* AgFe2F7 [P-1]: r²SCAN net magnetization 0.00 Bohr magnetons per atom
* Ca2Mg(CN2)3 [R-3c]: r2SCAN+rVV10 net magnetization 0.00 Bohr magnetons per atom
* Gd2GeO5 [P21/c, monoclinic]: r²SCAN (remark: the magnetic order is undecided) net magnetization 0.00 Bohr magnetons per atom
* Ag2MgP2S6 [C2/c, monoclinic]: r2SCAN+rVV10 net magnetization 0.00 Bohr magnetons per atom
* Ba7Bi4Al4O7 (barium bismuth aluminum oxide) [P-31c, trigonal]: r²SCAN net magnetization 0.00 Bohr magnetons per atom
* NbO2Br [P4/n, tetragonal]: r²SCAN net magnetization 0.00 Bohr magnetons per atom
* NaGdMg2Mo6O16 [P3m1, trigonal]: r2SCAN+U (remark: the magnetic order is undecided) net magnetization 0.27 Bohr magnetons per atom
* La2CuGa3 [P-6m2]: r²SCAN net magnetization 0.00 Bohr magnetons per atom
* tetragonal Na3PO4: r²SCAN net magnetization 0.00 Bohr magnetons per atom
* Zr6As5N2H2 [R-3m, rhombohedral]: r2SCAN+D4 net magnetization 0.00 Bohr magnetons per atom
* Mn2Co2GeSi [P4mm, tetragonal]: r²SCAN net magnetization 0.00 Bohr magnetons per atom
* NaYZrSbBr [I4/mmm, tetragonal]: r²SCAN net magnetization 0.00 Bohr magnetons per atom